Calculated properties

compound & symmetry & case & method & remark & surface energy γ [J m⁻²] \\
\hline
Pd2AgSn2 & P3m1 & (11-20) surface, 4.4 Å film & PBE & doubtful: it includes the strain energy of another functional's geometry & 0.8 \\
ZrCuInBi & P4/nmm & (100) surface, 6.3 Å film & PW91 & doubtful: it includes the strain energy of another functional's geometry & 0.8 \\